Calculated properties

Q: What does Boltzmann equation in r2SCAN give for Be$_{4}$O$_{7}$Te (#216) (temperature: 150)?
A: The mean lattice thermal conductivity at 150 K by the Boltzmann equation in r2SCAN is 229.32 W/(m K), the lattice thermal conductivity in its worst direction at 150 K by the Boltzmann equation in r2SCAN is 229.32 W/(m K), the ratio of the best direction's lattice thermal conductivity to the worst's at 150 K by the Boltzmann equation in r2SCAN is 1.00 and the mean width of the phonons, as a share of their frequency, at 150 K by the Boltzmann equation in r2SCAN is 0.08 %.